Simulation summary

Q: What does r2SCAN give for TiCoRhSi (Cmmm) (-1% biaxial strain in the (001) plane)?
A: The cell volume per atom is 12.4 Å3/atom.

Q: What does PET-MAD-S 1.6 (machine-learned potential) give for CaTeF6 (C2/m)?
A: The heat of formation is -2.89 eV per atom.

Q: What does LAK give for BaLaAgS3 (barium lanthanum silver sulfide) (Cmcm) (remark: doubtful: it includes the strain energy of another functional's geometry)?
A: The heat of formation is -1.96 eV per atom.

Q: What does HSE06+D3 give for Sb4As2TeS3 (Cm) (uniaxial [010] strain of -1.6%)?
A: The a-axis lattice constant is 11.06 Å, the b-axis length is 3.933 Å, the unit-cell parameter c is 12.80 Å, the D_calc is 5.573 g/cm3, the avg. NN distance r_NN is 2.501 Å and the minimum first-shell distance around Sb is 2.419 Å.